Simulation summary

[r²SCAN with a full core hole] amorphous In-Ga-Zn oxide (In:Ga:Zn = 2:1:2), O atom (neighbours Ga at 1.81 Å (which has 4 O), Zn at 2.01 Å (3 O), In at 2.43 Å (6 O), In at 2.51 Å (6 O); 3.15 Å from the defect) at an O vacancy (charge 0; the missing O was bonded to 3 In and 1 Zn; nearest metals In at 1.7 Å, Zn at 1.8 Å, In at 2.1 Å, In at 2.6 Å and Zn at 3.5 Å) (remark: such values missed their lab check; a learned potential made the glass): chemical shift of the O K absorption edge onset vs. the same atom with the defect absent = -0.23 eV, centre-of-gravity shift of the O K-edge absorption spectrum with respect to the same atom in the defect-free cell = -0.40 eV